Calculations on C14H18F4I2N2S2 [P-1] with r2SCAN+rVV10 yield an occupation n_3p per S atom of 4.1, a S 3p-band center vs. VBM (occupied states) of -2.25 eV, an occupation n_5p per I atom of 4.8, an I 5p-band center vs. VBM (occupied states) of -2.13 eV, an occupation n_2p per F atom of 5.2 and a F 2p-band center vs. VBM (occupied states) of -6.79 eV.